Al2 As3 P1 Sr3 in C2 was studied in DFT (LDA) (remark: doubtful: it includes the strain energy of another functional's geometry), where its excess enthalpy over a mechanical mixture of C2/c Sr3Al2P4 and C2/c Sr3Al2As4 equals -6.937 meV/atom.